Within PET-OMat-S (machine-learned potential), yttrium hafnium zirconium antimonide (Y4Hf3ZrSb4) [C2/m] is found to have a cell volume per atom of 25 Å³/atom.
ZnTa2O6 [Imm2] was studied in AM05, where its hole conductivity effective mass (directional harmonic mean) equals 1.562 m0.